- amorphous oxide with a metal composition of In:Ga:Zn = 2:1:2, O atom (bonded to 1 In, 1 Ga and 1 Zn; 3.33 Å from the defect) at an O vacancy (charge 0; the missing O was bonded to 1 In and 3 Zn; nearest metals Zn at 1.5 Å, In at 1.9 Å, Zn at 2.3 Å, Zn at 2.5 Å and Zn at 3.7 Å): DFT-r2SCAN (remark: such values missed their lab check; a learned potential made the glass) C_Q (e²qQ/h) of ¹⁷O 5.24 MHz, electric field gradient asymmetry parameter 0.23